First-principles data

r²SCAN predicts that an O atom (neighbours Ga at 1.85 Å (which has 4 O), Zn at 2.10 Å (4 O), Zn at 2.14 Å (5 O), In at 2.22 Å (4 O); 2.32 Å from the defect) at an O vacancy (charge 0; the missing O was bonded to 2 In, 1 Ga and 1 Zn; nearest metals In at 2.0 Å, In at 2.1 Å, Ga at 2.4 Å, Zn at 2.4 Å and In at 3.2 Å) in a-InGaZnO$_{4}$ (remark: such values missed their lab check; a learned potential made the glass) has a quadrupole coupling C_Q of ¹⁷O of -2.99 MHz and a field-gradient asymmetry η of 0.43.